DFT results

compound  space group  case  theory  remark  result
CsCl-type PdMg  No. 221  -  DFT-PBEsol  -  density of states within about 0.2 eV of the Fermi level 0.432 states/eV per atom; mean Fermi velocity 6.402 10⁵ m/s
SnPt2Se6  P-3m1  +1% uniaxial strain along [0001]  PBE+D3(BJ)  -  density of states within about 0.2 eV of the Fermi level 0.162 states/eV per atom; energy relative to the unstrained cell 0.173 meV/atom; uniaxial stress, positive in tension 0.286 GPa
LaPdRuSn₂  No. 119  uniaxial strain ∥ [001]: +1.6%, transverse dimensions constant  DFT-PBE  -  density of states within about 0.2 eV of the Fermi level 0.710 states/eV per atom; energy relative to the unstrained cell 1.779 meV/atom; uniaxial stress, positive in tension 1.987 GPa
TiNbCP  No. 160  -  DFT-PBE  -  density of states within about 0.2 eV of the Fermi level 0.369 states/eV per atom; mean Fermi velocity 3.379 10⁵ m/s
PdPt₃O₃Te  No. 6  -  DFT-PBEsol  doubtful  density of states within about 0.2 eV of the Fermi level 0.301 states/eV per atom
TiWCN  No. 160  -  DFT-PBE  -  density of states within about 0.2 eV of the Fermi level 0.336 states/eV per atom; mean Fermi velocity 6.120 10⁵ m/s
Zn₃Bi₂  No. 224  external pressure of 1.5 GPa  PW91  doubtful  density of states within about 0.2 eV of the Fermi level 0.294 states/eV per atom
Cd₃Ag₃AsP₂  No. 174  -  DFT-PBE  -  density of states within about 0.2 eV of the Fermi level 0.308 states/eV per atom
BiCoS3  P4mm  -1% uniaxial strain along [001]  DFT (LDA)  -  density of states within about 0.2 eV of the Fermi level 0.793 states/eV per atom; uniaxial stress, positive in tension -0.388 GPa
TaNb₃  No. 225  (001) in-plane biaxial strain of -2%  DFT-PBEsol  -  density of states within about 0.2 eV of the Fermi level 1.398 states/eV per atom; mean Fermi velocity 5.408 10⁵ m/s; energy relative to the unstrained cell 12.29 meV/atom; mean in-plane stress, positive in tension -5.418 GPa
RuCo  No. 166  -  DFT-PBE  not the ground state  density of states within about 0.2 eV of the Fermi level 1.328 states/eV per atom; mean Fermi velocity 4.191 10⁵ m/s
YGa₂  No. 191  -  DFT-r2SCAN  -  density of states within about 0.2 eV of the Fermi level 0.359 states/eV per atom; mean Fermi velocity 6.878 10⁵ m/s
fcc iridium  -  -  DFT (LDA)  -  density of states within about 0.2 eV of the Fermi level 0.917 states/eV per atom; mean Fermi velocity 7.899 10⁵ m/s
CoPt₃Ni₂Si₃  No. 119  -  DFT-r2SCAN  -  density of states within about 0.2 eV of the Fermi level 0.677 states/eV per atom; spin polarisation near the Fermi level -17.72 %; largest spin moment on one atom 1.297 μB
CoNiAs₂  No. 164  uniaxial strain ε = -2.4% along [11-20]  DFT-PBE  -  density of states within about 0.2 eV of the Fermi level 0.673 states/eV per atom; mean Fermi velocity 4.318 10⁵ m/s; energy relative to the unstrained cell 3.146 meV/atom; uniaxial stress, positive in tension -3.021 GPa
TaNb₂C₃  No. 71  -  SCAN  -  density of states within about 0.2 eV of the Fermi level 0.312 states/eV per atom